First-principles data

According to HSE12s, a neutral Ge vacancy (site 1 of 6) in Sn3Ge3Si (P1) (42-atom cell) has a density of states within about 0.4 eV of the Fermi level of 0.146 states/eV per atom.

According to r²SCAN+rVV10, Ti3MnO8 (Cm) has a calculated band gap of 1.5 eV.

At the OFR2 level, Mg4Mo3WN8 (Imm2) (remark: doubtful: it includes the strain energy of another functional's geometry) shows an energy of formation of -1.1 eV per atom.

According to r²SCAN, AlB5N6 (P3m1) has a lattice constant a of 2.645 Å and a lattice constant c of 13.14 Å.